r2SCAN meta-GGA predicts that Ag3F7Sn (Cm, No. 8) has a volume of 14.3 Å3/atom. PBEsol, from the optical spectrum gives Ba2Cu3KP3 (P-6m2, No. 187) (wavelength: 633, thickness: 10) a free-carrier plasma energy of 2.92 eV.